We ran LAK on r²SCAN geometries on an In atom (bonded to 6 O at 2.14 to 2.28 Å) in amorphous In-Zn-O with In:Zn = 5:1 (defect-free, quenched sample 5) (remark: such values missed their lab check, which had only other elements; a learned potential made the glass) and found that its ¹¹⁵In nuclear quadrupole coupling constant (C_Q) is 127 MHz.
When an In atom (bonded to 5 O; 3.22 Å from the defect) at interstitial H (charge -1; as a hydroxyl; nearest metals In at 2.8 Å, In at 2.8 Å, In at 3.0 Å, In at 3.0 Å and In at 3.2 Å) in amorphous In-Ga-O with In:Ga = 2:1 is calculated with LAK on r²SCAN geometries (remark: such values missed their lab check, which had only other elements; a learned potential made the glass; metals trap two of the electrons, and in HSE06 such forms are almost never as stable as charge +1; includes a lasting rearrangement of the glass), the ¹¹⁵In nuclear quadrupole coupling constant (C_Q) is -281 MHz.
We ran r2SCAN on an In atom (bonded to 6 O and 1 H; to 6 O without the defect; 2.11 Å from the defect) at interstitial H (charge -1; as H on metal; nearest metals Zn at 1.7 Å, In at 2.1 Å, In at 2.2 Å, In at 3.0 Å and In at 3.0 Å) in amorphous In-Zn oxide (In:Zn = 2:1) (remark: such values missed their lab check, which had only other elements; a learned potential made the glass; usually not the lowest form at this charge; the sign means little, as η is near 1) and found that its ¹¹⁵In nuclear quadrupole coupling constant (C_Q) is 104 MHz and its EFG asymmetry parameter η is 0.95.
When an In atom (bonded to 5 O at 2.08 to 2.17 Å) in amorphous In-Ga oxide (In:Ga = 1:1) (defect-free, quenched sample 8) is calculated with r²SCAN with semicore states (remark: such values missed their lab check, which had only other elements; a learned potential made the glass), the ¹¹⁵In nuclear quadrupole coupling constant (C_Q) is 205 MHz.
We ran HSE06 on r²SCAN geometries on an In atom (bonded to 5 O; 3.95 Å from the defect) at interstitial H (charge +1; as a hydroxyl; nearest metals Ga at 2.4 Å, Ga at 2.6 Å, In at 2.7 Å, Ga at 2.8 Å and Ga at 3.0 Å) in amorphous In-Ga-Zn oxide (In:Ga:Zn = 2:3:1) (remark: such values missed their lab check, which had only other elements; a learned potential made the glass) and found that its ¹¹⁵In nuclear quadrupole coupling constant (C_Q) is 174 MHz.
When an In atom (bonded to 6 O; to 5 O without the defect; 2.60 Å from the defect) at interstitial H (charge +1; as a hydroxyl; nearest metals Ga at 2.4 Å, In at 2.6 Å, Zn at 2.7 Å, Ga at 2.9 Å and Zn at 3.4 Å) in a-InGaZnO4 at a low density of 5.24 g/cm³ is calculated with r2SCAN (remark: such values missed their lab check, which had only other elements; a learned potential made the glass; the sign means little, as η is near 1), the ¹¹⁵In nuclear quadrupole coupling constant (C_Q) is 244 MHz and the EFG asymmetry parameter η is 0.98.
We ran r2SCAN on an In atom (bonded to 5 O; to 6 O without the defect; 2.42 Å from the defect) at an O vacancy (charge +2; the missing O was bonded to 3 In; nearest metals In at 2.2 Å, In at 2.4 Å, In at 2.6 Å, In at 3.0 Å and In at 3.4 Å) in In2O3 (amorphous) (remark: such values missed their lab check, which had only other elements; a learned potential made the glass) and found that its ¹¹⁵In nuclear quadrupole coupling constant (C_Q) is 230 MHz and its EFG asymmetry parameter η is 0.75.
When an In atom (with a share of the trapped electrons; neighbours O at 2.14, 2.15, 2.16 and 2.25 Å; nearest metal Zn at 2.55 Å; 2.93 Å from the defect) at interstitial H (charge -1; as a hydroxyl; nearest metals Ga at 2.5 Å, In at 2.7 Å, Ga at 2.7 Å, In at 2.9 Å and Ga at 3.1 Å) in amorphous InGaZnO_x (In/Ga/Zn molar ratio 3/1/1) is calculated with HSE06 on r²SCAN geometries (remark: such values missed their lab check, which had only other elements; a learned potential made the glass; it may ionize in a larger cell; metals trap two of the electrons, and in HSE06 such forms are almost never as stable as charge +1; includes a lasting rearrangement of the glass), the ¹¹⁵In nuclear quadrupole coupling constant (C_Q) is -142 MHz and the EFG asymmetry parameter η is 0.16.
When an In atom (bonded to 6 O; 2.10 Å from the defect) at an O vacancy (charge +2; the missing O was bonded to 3 In and 1 Ga; nearest metals In at 2.1 Å, Ga at 2.4 Å, In at 2.5 Å, In at 2.7 Å and Ga at 3.3 Å) in amorphous In-Ga-O with In:Ga = 3:1 is calculated with LAK on r²SCAN geometries (remark: such values missed their lab check, which had only other elements; a learned potential made the glass), the ¹¹⁵In nuclear quadrupole coupling constant (C_Q) is 75 MHz.